First-principles data

rev-vdW-DF2 run on reaction MoO(Cp)* → MoO* + (Cp)* on Mo(321) finished: TS Mo···C distance (bond cleavage) = 2.56 Å, ν_imag of the transition state (magnitude, slab frozen) = 37 cm^-1, Bader charge on the adsorbate in the transition state (net) = -1.57 e, ZPE difference between transition state and initial state = 0.00 eV